Simulation summary

Q: What does PBEsol give for α-cesium chloride in Pm3̄m, No. 221?
A: The total (electronic + ionic) dielectric constant is 8.4.
Experimentally, CsCl (Pm-3m) has a static permittivity of 7.2 (infrared reflectivity oscillator fit).

Task: estimate the MACE-MPA-0 (machine-learned potential) result for Rh₄CuZnO₈ in F4̄3m, No. 216 (remark: without LO-TO splitting).
Answer: highest-frequency Γ mode without LO–TO splitting 523 1/cm